First-principles data

CoPd4In5 [P4/mmm] was studied in MS-B86bl, where its magnetic moment equals 0.11 μ_B/atom.
Within GGA-PBEsol, Dy2BiO2 [I4/mmm] (at 10 GPa) is found to have a magnetic moment of 1.98 μ_B/atom.
Fe4IrNiSi2 [P-4m2] was studied in r²SCAN, where its magnetic moment equals 1.34 μ_B/atom.
Within GGA-PBEsol, TiOsFeAl [F-43m] (+3.6% biaxial strain in the (001) plane, other dimensions held) is found to have a magnetic moment of 0.22 μ_B/atom.
ErLi2Au3 [P4/mmm] (on the lattice of LaLi2Au3) was studied in r²SCAN, where its magnetic moment equals 0.43 μ_B/atom.
FeNiSe [P-3m1] was studied in rev-vdW-DF2, where its magnetic moment equals 0.90 μ_B/atom.
MnO4 [P2/m] (spins alternating (001) planes) was studied in TM, where its magnetic moment equals 0.00 μ_B/atom.
Measurements on LaCoO3 (phase not stated) find a saturation moment per atom of 0.14 μB (epitaxial film under tensile strain). lanthanum cobaltite (LaCoO3) [Imma] was studied in HSE, where its magnetic moment equals 0.00 μ_B/atom.
Within GGA-PBEsol, La2MnAlO6 [R-3] is found to have a magnetic moment of 0.40 μ_B/atom.
When CoCr0.25Ga0.75 (alloy) at ambient pressure is measured, the saturation moment per atom is 0.35 μB (0 K, quenched, bulk magnetic measurements). CrCo4Ga3 [P4/mmm] (at 16 GPa) was studied in r²SCAN, where its magnetic moment equals 0.49 μ_B/atom.
Within r²SCAN+SOC, TaMoCo4Al2 [P4/mmm] (-1.5% biaxial strain in the (001) plane) is found to have a magnetic moment of 0.62 μ_B/atom.
Within WC, AgNiI4 [C2] (+4.5% shear strain between [010] and [100]) is found to have a magnetic moment of 0.00 μ_B/atom.